Formula, Symmetry, Functional, Result
orthorhombic F5 Pt1 Tl2, "Immm, no. 71", DFT (r2SCAN), effective mass of holes in the a direction 0.13 m_e
orthorhombic Au2 Cs2 S4 Sn1, "Fddd, no. 70", r²SCAN+rVV10, "m_h* (∥ c) 2.0 m_e; effective mass of holes in the a direction 2.0 m_e; b-axis hole mass m_h,b 4.0 m_e"
rhombohedral Br6 Li2 W1, "R-3, no. 148", r²SCAN+U+rVV10, ab-plane hole mass 1.7 m_e; m_h* (∥ c) 3.4 m_e
C12H12N2O6, P-1, r²SCAN+rVV10, hole band mass in a direction inclined at 5° to [100] 1.8 m_e; effective hole mass 13° away from the [111] direction 8.7 m_e; effective hole mass 6° away from the [01−1] direction 15 m_e
monoclinic Bi1 P1 Se4, "C2/c, no. 15", r²SCAN+rVV10, "effective hole mass along a direction tilted 5° from the normal to the b–c plane 0.80 m_e; b-axis hole mass m_h,b 1.5 m_e; m* of holes at 5° from the c-axis 1.9 m_e"
orthorhombic Ba1 Bi1 Ca2 Na3 Sb2, "Amm2, no. 38", r²SCAN+rVV10, "effective mass of holes in the a direction 0.24 m_e; b-axis hole mass m_h,b 1.9 m_e; m_h* (∥ c) 2.2 m_e"
triclinic Cl8 Ge2 K1 Y1, "P-1, no. 2", r²SCAN+rVV10, effective hole mass 12° away from the [1−10] direction 0.89 m_e; valence-band hole effective mass at an angle of 19° to the reciprocal axis c* 2.4 m_e; effective hole mass 20° away from the [110] direction 4.7 m_e
NiRuS4, P21/c, DFT (r2SCAN), "valence-band hole effective mass at an angle of 7° to the reciprocal axis c* 0.61 m_e; b-axis hole mass m_h,b 0.67 m_e; hole band mass in a direction inclined at 7° to [100] 0.93 m_e"
orthorhombic rubidium tetrachlorocuprate(II), "Cmce, no. 64", r²SCAN+rVV10, "m_h* (∥ c) 0.66 m_e; b-axis hole mass m_h,b 0.66 m_e"
C16H16, P-4n2, r²SCAN+rVV10, ab-plane hole mass 31 m_e; m_h* (∥ c) 4.4 m_e
orthorhombic Au1 I2 K5 O2, "Pbam, no. 55", r²SCAN+rVV10, "effective mass of holes in the a direction 3.5 m_e; m_h* (∥ c) 12 m_e; b-axis hole mass m_h,b 22 m_e"
Sr9Co2Mn5O21, C2/c, r²SCAN+U, m* of holes at 19° from the c-axis 22 m_e; effective hole mass along a direction tilted 19° from the normal to the b–c plane 41 m_e